DFT results

r2SCAN+D4 gives PtBi<sub>2</sub>O<sub>2</sub>S<sub>2</sub> (space group Cmcm, no. 63) a net magnetic moment μ of 0.00 μB/atom. r²SCAN predicts that CdLaAsO (space group P4/nmm, no. 129) has a net magnetic moment μ of 0.00 μB/atom. r2SCAN+rVV10 predicts that BaTl3InPo3 (space group Fmm2) has a net magnetic moment μ of 0.00 μB/atom. r²SCAN predicts that Be<sub>4</sub>Ir<sub>3</sub> (space group R-3, no. 148) has a net magnetic moment μ of 0.00 μB/atom. r²SCAN predicts that KRbTe (space group P6<sub>3</sub>/mmc, no. 194) has a net magnetic moment μ of 0.00 μB/atom. r2SCAN+rVV10 predicts that Bi<sub>2</sub>PbF<sub>8</sub> (space group C2/m, no. 12) has a net magnetic moment μ of 0.00 μB/atom. GGA-PBE gives RhFeAs (space group Pnma, no. 62) a net magnetic moment μ of 0.64 μB/atom. r²SCAN gives Bi<sub>4</sub>Na<sub>11</sub> (space group Pm, no. 6) a net magnetic moment μ of 0.02 μB/atom.